First-principles data

EuZn2As2 [P-3m1, no. 164]
functional: DFT-r2SCAN
K/μ: 1.67
longitudinal wave speed c_L: 4.13 km/s
shear-wave speed c_s: 2.39 km/s
average elastic wave velocity v_m: 2.65 km/s
θ_D: 283 K
minimum lattice thermal conductivity κ_min: 0.64 W/m·K

garnet-type Ca3Sc2Ge3O12
functional: DFT-r2SCAN
K/μ: 1.85
longitudinal wave speed c_L: 7.32 km/s
shear-wave speed c_s: 4.10 km/s
average elastic wave velocity v_m: 4.57 km/s
θ_D: 590 K
minimum lattice thermal conductivity κ_min: 1.6 W/m·K

Ti4ZnAl5 [P4/m, no. 83]
functional: DFT-r2SCAN
remark: metallic, and in good metals electrons carry most of the heat
K/μ: 1.39
longitudinal wave speed c_L: 7.49 km/s
shear-wave speed c_s: 4.54 km/s
average elastic wave velocity v_m: 5.01 km/s
θ_D: 595 K
minimum lattice thermal conductivity κ_min: 1.5 W/m·K

NbRhPdCu [I-4m2]
functional: DFT-r2SCAN
remark: metallic, and in good metals electrons carry most of the heat
K/μ: 2.71
longitudinal wave speed c_L: 5.59 km/s
shear-wave speed c_s: 2.78 km/s
average elastic wave velocity v_m: 3.12 km/s
θ_D: 382 K
minimum lattice thermal conductivity κ_min: 1.1 W/m·K

Mn2(PO4)Cl [Pna21]
functional: r2SCAN+U
K/μ: 2.72
longitudinal wave speed c_L: 5.74 km/s
shear-wave speed c_s: 2.85 km/s
average elastic wave velocity v_m: 3.20 km/s
θ_D: 394 K
minimum lattice thermal conductivity κ_min: 1.1 W/m·K

BaTb2ZnO5 [Pnma, no. 62]
functional: DFT-r2SCAN
K/μ: 2.07
longitudinal wave speed c_L: 5.38 km/s
shear-wave speed c_s: 2.91 km/s
average elastic wave velocity v_m: 3.25 km/s
θ_D: 402 K
minimum lattice thermal conductivity κ_min: 1.1 W/m·K

Y2Ru3Pd [R-3m, no. 166]
functional: DFT-r2SCAN
remark: metallic, and in good metals electrons carry most of the heat
K/μ: 2.97
longitudinal wave speed c_L: 5.13 km/s
shear-wave speed c_s: 2.48 km/s
average elastic wave velocity v_m: 2.78 km/s
θ_D: 317 K
minimum lattice thermal conductivity κ_min: 0.82 W/m·K

cubic antiperovskite Ca3SiO
functional: DFT-r2SCAN
K/μ: 1.18
longitudinal wave speed c_L: 7.31 km/s
shear-wave speed c_s: 4.62 km/s
average elastic wave velocity v_m: 5.08 km/s
θ_D: 551 K
minimum lattice thermal conductivity κ_min: 1.2 W/m·K